Calculated properties

clean Ru(0001), reaction [C6H5N]H* + Hf(NEtMe)4 → [C6H5N]Hf(NEtMe)3* + HNEtMe (Hf(NEtMe)4 = tetrakis(ethylmethylamido)hafnium) at a full inhibitor layer of aniline (bound by aniline → C6H6N* + ½ H2; 1.9 per nm²), in-plane cell area 1.57 nm², pressure of the gas 10 Pa by transition-state theory on optB88-vdW//r2SCAN+rVV10 (remark: not checked against measurements; with estimated vibrations) -> log10 of the desorption rate constant of the gaseous product in s⁻¹ at 250 °C 11.1
α-cristobalite SiO2(101) surface with a single-silanol density of 4.9 nm⁻², reaction O-H* + HfCp(NMe2)3 → O-Hf(C5H5)(NMe2)2* + HNMe2 (HfCp(NMe2)3 = (cyclopentadienyl)tris(dimethylamido)hafnium), in-plane cell area 1.63 nm², pressure of the gas 10 Pa by transition-state theory on ωB97M-V//r2SCAN+rVV10 (remark: not checked against measurements) -> log10 of the desorption rate constant of the gaseous product in s⁻¹ at 250 °C 13.0